First-principles data

1. elementary step AlH3(N(CH3)3)* → AlH2(N(CH3)3)* + H* over the Ir(111) slab: harmonic transition-state theory on r2SCAN+rVV10//rev-vdW-DF2 (remark: the same calculation in rev-vdW-DF2 missed its lab check on barriers; it probably has a faster way to split) log10 k_fwd (s⁻¹) at 200 °C 12.0, log10 k_fwd (s⁻¹) at 300 °C 12.2, log10 k_fwd (s⁻¹) at 400 °C 12.4, log10 of the reverse rate constant in s⁻¹ at 300 °C, per site at unit coverages 11.5, log10 of the reactive sticking coefficient at 300 °C 0.0
2. a-Al2O3 with an OH site density of 7.2 sites/nm², reaction O-[C3H9Si]* + MoF6 → O-MoF5* + [C3H9Si]F at a full inhibitor layer of (dimethylamino)trimethylsilane (bound by SiMe3(NMe2) + H* → SiC3H9* + C2H7N; 2.7 per nm²), 1.11 nm² supercell, gas pressure 10 Pa: transition-state theory on rev-vdW-DF2//r2SCAN+rVV10 (remark: not checked against measurements; one patch of a glass that a learned potential made; the slab has a lower form; with estimated vibrations) Arrhenius activation energy Ea with the adsorbed state as initial state, T = 400 °C 1.08 eV, decadic logarithm of the rate coefficient in s⁻¹ for reaction out of the adsorbed state at 400 °C 2.2, log10 kr (reverse reaction, kr in s⁻¹) at 400 °C 0.9, log10 of the reaction probability at 400 °C -11.6
3. clean p(2×2)-reconstructed Si(100) surface with asymmetric dimers, band of the N-C stretch of CH3 bonded to N (mixed with the rock of CH3 bonded to C; the lower in wavenumber of 2 such; 2 modes per cell) at the reacting site after the step Hf(NEtMe)4 → Hf(NEtMe)3* + NEtMe*, A_cell = 1.2 nm²: GGA-PBEsol (remark: the product may have lower forms) mean bond length ⟨r⟩ of the stretching bonds 1.461 Å
4. amorphous InGaZnO4, O atom (bonded to 3 In and 1 Ga at 1.83 to 2.27 Å), defect-free, quenched sample 5: r2SCAN meta-GGA (remark: such values missed their lab check; a learned potential made the glass) NQCC C_Q for ¹⁷O -2.23 MHz, asymmetry parameter η of the electric field gradient tensor 0.70